Calculated properties

DFT-HSE06 run on monoclinic HfO2, substitutional manganese on the hafnium site, charge -2, spin 5/2, about C1 symmetry, nucleus: O with 3 Hf at 2.09 to 2.15 Å and 1 Mn at 2.44 Å, 2.44 Å from the atom with the most spin finished: isotropic ¹⁷O hyperfine coupling a = -4.79 MHz, axial ¹⁷O hyperfine coupling b (A∥ = a + 2b) = -1.09 MHz, quadrupole coupling eQVzz/h of ¹⁷O = 1.64 MHz, field-gradient asymmetry η = 0.44, net spin on the atom (in its Voronoi cell) = 0.030 electrons, net s spin on the atom (in its PAW sphere) = 0.003 electrons
PBEsol on HSE06 geometries run on α-quartz SiO2 (P3221), B on Si's site next to Sn on Si's site, charge 0, spin 1/2, about C1 symmetry, nucleus: O with 1 B at 1.49 Å and 1 Si at 1.65 Å, 2.1 Å from the atom with the most spin finished: isotropic ¹⁷O hyperfine coupling a = -21.3 MHz, axial ¹⁷O hyperfine coupling b (A∥ = a + 2b) = -64.2 MHz, quadrupole coupling eQVzz/h of ¹⁷O = 7.63 MHz, net spin on the atom (in its Voronoi cell) = 0.400 electrons
DD-PBE0 on HSE06 geometries run on α-Al2O3, native oxygen interstitial, charge +2, spin 1, about C1 symmetry, nucleus: O with 4 Al at 1.87 to 2.02 Å, 2.19 Å from the atom with the most spin (remark: a lower, rearranged state exists; the ground state is unsure) finished: isotropic ¹⁷O hyperfine coupling a = -15.7 MHz, axial ¹⁷O hyperfine coupling b (A∥ = a + 2b) = -14.2 MHz, quadrupole coupling eQVzz/h of ¹⁷O = -1.10 MHz, net spin on the atom (in its Voronoi cell) = 0.158 electrons
DFT-HSE06 run on baddeleyite (ZrO2), native zirconium interstitial, charge +3, spin 1/2, about C1 symmetry, nucleus: O with 4 Zr at 2.05 to 2.25 Å, 2.05 Å from the atom with the most spin finished: isotropic ¹⁷O hyperfine coupling a = -0.59 MHz, axial ¹⁷O hyperfine coupling b (A∥ = a + 2b) = -3.76 MHz, quadrupole coupling eQVzz/h of ¹⁷O = -1.58 MHz, field-gradient asymmetry η = 0.76, net spin on the atom (in its Voronoi cell) = 0.029 electrons, net p spin on the atom (in its PAW sphere) = 0.010 electrons